formula & system & method & remark & energy of adsorption of the unreacted species (exothermic taken as negative) [eV] & net energy change from isolated reactants to isolated products [eV] \\
\hline
α-cristobalite SiO2(101) with 4.9 single silanols per nm² & reaction O-BCl2* + N2H4 → O-BCl(NHNH2)* + HCl (co-reactant's ligand exchange; following O-H* + BCl3 → O-BCl2* + HCl; the grafted B is bonded to one O of the surface), 1.63 nm² cell & HSE06-D3(BJ)//r2SCAN+rVV10 with a CCSD(T) cluster correction & not checked against measurements & -1.74 & -0.40 \\